{"compound": "brownmillerite Sr2In2O5", "space_group": "Ima2", "method": "PBE", "calculated smallest direct gap [eV]": 0.978}